Within r2SCAN+D3(BJ)-ATM, a neutral Pd interstitial in triclinic Bi2Pd5 (P-1, #2) (28 atoms per supercell) is found to have a mean density of states in a window of roughly ±0.4 eV centred on EF of 0.479 states/eV per atom.